Computed values

Formula; Case; Method; Remark; Lower bound on log10 of the ratio of uptake rates, Cu(111) to TiO2, at 150 °C; Upper limit of log10 of the uptake rate on Cu(111) over that on TiO2 at 150 °C
pair of bare Cu(111) and, as its reference, amorphous TiO2 with 4.1 OH/nm²; "initial uptake of HfCl4 after the inhibitor acetylacetone (enol) (100 Pa; a full layer wherever it stays), precursor gas at 10 Pa"; transition-state theory on optB88-vdW//r2SCAN+rVV10 (no better than guessing on published processes); "r2SCAN+rVV10 missed its lab check on sticking probabilities; first steps on ideal surfaces, not a film's selectivity; one patch of a glass that a learned potential made; the limits are for a further step that takes 1 s or no time; this approach missed its lab check on selectivity; uptake on Cu(111) may be too high"; -8.1; 0.0